Calculated properties

Crystal & Space group & Case & Functional & Remark & Result \\
\hline
monoclinic HfO$_2$ & P2$_1$/c, no. 14 & cadmium substitutional on hafnium, charge -1, spin 1/2, about C1 symmetry, nucleus: Cd with 7 O at 2.15 to 2.46 Å, part of the defect, 2.46 Å from the atom with the most spin & DFT-HSE06 & this charge is never the stable one & Voronoi atomic spin population ρ 0.021 electrons; site-projected net spin of s character (PAW sphere) -0.006 electrons; p contribution to the site's PAW-sphere spin magnetisation -0.003 electrons; d-orbital spin population in the atom's PAW sphere 0.027 electrons; f-projected spin magnetization within the atom's PAW sphere 0.002 electrons \\
tetragonal SrTiO$_3$ & I4/mcm, no. 140 & aluminum–hydrogen defect pair (Al$_{\mathrm{Ti}}$–H$_{\mathrm{i}}$), charge +1, spin 1/2, about C1 symmetry, nucleus: Sr with 1 H at 2.44 Å and 11 O at 2.54 to 2.87 Å, 2.85 Å from the atom with the most spin & DD-PBE0 on HSE06 geometries & some of the distortion may be the host's own & Voronoi atomic spin population ρ -0.004 electrons \\
rutile SnO$_2$ & - & zinc substitutional on tin, charge +1, spin 3/2, about Cs symmetry, nucleus: Sn with 6 O at 2.03 to 2.07 Å, 4.71 Å from the atom with the most spin, mean of 2 alike & PBEsol on HSE06 geometries & a lower, rearranged state exists; not a gapped ground state in this method & Voronoi atomic spin population ρ -0.001 electrons \\
alpha-Al$_2$O$_3$ & - & cadmium substitutional on aluminum, charge 0, spin 1/2, about C1 symmetry, nucleus: O with 3 Al at 1.82 to 1.95 Å and 1 Cd at 2.23 Å, 2.67 Å from the atom with the most spin & r²SCAN on HSE06 geometries & - & Voronoi atomic spin population ρ 0.055 electrons \\